Computed values

Within r2SCAN, octalithium plumbate [R-3] is found to have a hole mass in the heaviest direction of 5.14 mₑ, a holes' distance to the next band at their edge of 0.19 eV, an electrons' least distance to the next band, among the states near their edge of 4.59 eV, a holes' least distance to the next band, among the states near their edge of 0.00 eV, a distance from the electrons' edge to the other spin's of 0.00 eV and a distance from the holes' edge to the other spin's of 0.00 eV.
Within r2SCAN, YZrB4 [P6/mmm] is found to have a density of 5.55 g/cm³, an energy above competing phases of -6 meV/atom, a cohesive energy of 6.61 eV/atom and a states at Fermi level of 0.23 per eV per atom.
ReIrP [F-43m] (wavelength: 450, thickness: 10) was studied in PBEsol, where its chroma C* equals 22, its share of sunlight that a flat surface absorbs equals 23 %, its transmittance of daylight through a film 10 nm thick equals 33 %, its width of the hyperbolic range of photon energy equals 0.00 eV and its contrast of the reflectance between polarisations at 450 nm equals 0 points.
NaBeSi2P [P3m1] was studied in r2SCAN, of the electrons alone, where its refractive index equals 3.078 and its birefringence equals 0.315.